First-principles data

[PET-MAD-S 1.6 (machine-learned potential)] tetragonal LuSc3Nb4Si4 in I4mm, #107 (remark: doubtful: the cell and its end members may not have kept one structure): ScNbSi–LuNbSi mixing energy (P4/nmm endmembers as reference) = 2.973 meV/atom
[r2SCAN-L] tetragonal LuScNb2Si2 in P4mm, #99 (remark: doubtful: it includes the strain energy of another functional's geometry): ScNbSi–LuNbSi mixing energy (P4/nmm endmembers as reference) = 2.251 meV/atom